DFT results

| Formula | System | Method | Remark | Result |
|---|---|---|---|---|
| HCO adsorbed on Ru(10-15) | - | rev-vdW-DF2 | this method missed its lab check | ΔEf (vs. CH₄(g), H₂O(g), H₂(g)) 0.64 eV |
| fluorine-on-oxygen substitutional defect in InGaZnO₄ (amorphous, low density, 5.53 g/cm³) | O site with Ga, Zn and In neighbors at 1.86, 1.96 and 2.11 Å in the pristine host, Fermi level at the CBM, relative to ½F₂ and ½O₂ | r2SCAN | a learned potential made the glass; not checked against measurements; one site in one model | formation energy in charge state +1 -1.07 eV |
| Mo((CH3)3CN)2 adsorbed on Mo(111) | - | r2SCAN+rVV10//rev-vdW-DF2 | the same calculation in rev-vdW-DF2 missed its lab check | E_f (vs. Mo(s), CH₄(g), NH₃(g), H₂(g)) 2.38 eV |